Simulation summary

crystal	symmetry	case	measured	theory	remark	result
Cs2PdAs2	Cmcm	-	-	PBEsol	-	lowest optical-branch frequency at the BZ center (negative for an imaginary mode) 39.44 1/cm
BAlP2	P-4m2	shear strain of +3% between the [110] and [001] directions	-	PET-OMat-S (machine-learned potential)	-	lowest optical-branch frequency at the BZ center (negative for an imaginary mode) 195.1 1/cm
Ge2CO6	C2	-	-	MACE-MPA-0 (machine-learned potential)	-	lowest optical-branch frequency at the BZ center (negative for an imaginary mode) 117.3 1/cm
tetragonal AgInS2	-	-	-	MACE-MPA-0+D3(BJ) (machine-learned potential)	-	lowest optical-branch frequency at the BZ center (negative for an imaginary mode) 32.65 1/cm
stannite Cu2ZnSnSe4	-	under 2 GPa pressure	-	MACE-MPA-0 (machine-learned potential)	-	lowest optical-branch frequency at the BZ center (negative for an imaginary mode) 53.37 1/cm
Pb3ZrTi2O9	Cmmm	-	-	MACE-MPA-0 (machine-learned potential)	-	lowest optical-branch frequency at the BZ center (negative for an imaginary mode) -187.2 1/cm
Pd3AgCuIn	P3m1	-	-	MACE-MPA-0 (machine-learned potential)	-	lowest optical-branch frequency at the BZ center (negative for an imaginary mode) 73.59 1/cm
GaInN2	P-4m2	under 1.5 GPa pressure	-	r2SCAN+rVV10	-	lowest optical-branch frequency at the BZ center (negative for an imaginary mode) 149.9 1/cm
Mg4SeTe3	P3m1	-0.75% (0001) biaxial strain	-	PBE	-	lowest optical-branch frequency at the BZ center (negative for an imaginary mode) 30.81 1/cm; mean electronic dielectric constant ε∞ 5.356
CdCl2	Fm-3m	-	CdCl2 (R-3m): refractive index = 1.85 (at 589 nm, middle principal value)	PBE+D3(BJ)	-	lowest optical-branch frequency at the BZ center (negative for an imaginary mode) 91.60 1/cm; mean electronic dielectric constant ε∞ 4.364; directionally averaged long-wavelength refractive index 2.089; birefringence (ne − no) 0.000
MnAu2	I4/mmm	under 15 GPa pressure	-	CHGNet 0.3.0 (machine-learned potential)	-	lowest optical-branch frequency at the BZ center (negative for an imaginary mode) 109.1 1/cm
SiGe	P-3m1	+3% (0001) biaxial strain	-	PBE	-	lowest optical-branch frequency at the BZ center (negative for an imaginary mode) 48.58 1/cm
AuScSSe	R3m	-	-	SevenNet-l3i5 (machine-learned potential)	doubtful: it relaxed to a cell whose proportions differ from the given one's by over 8%	lowest optical-branch frequency at the BZ center (negative for an imaginary mode) 60.04 1/cm
LaYAl2O6	R32	-	-	MACE-MPA-0+D3(BJ) (machine-learned potential)	-	lowest optical-branch frequency at the BZ center (negative for an imaginary mode) -69.09 1/cm
BiAlAsSb	R3m	-	-	MACE-MPA-0 (machine-learned potential)	-	lowest optical-branch frequency at the BZ center (negative for an imaginary mode) 29.28 1/cm
MnFeC2O6	R-3	-	-	MACE-MPA-0 (machine-learned potential)	-	lowest optical-branch frequency at the BZ center (negative for an imaginary mode) 136.1 1/cm